First-principles data

Cd3ZnSe2Te2 in Cm, (010) surface, 4.4 Å film / HSE06@PBE / calculated smallest direct gap 2.716 eV
SnS₂ in No. 227, (001) facet, 7.9 Å film / DFT-PBE / calculated smallest direct gap 0.982 eV [measured: bulk SnS2 (CdI2 type, P-3m1): smallest direct gap 2.88 eV (single crystal, forbidden direct transitions, optical absorption)]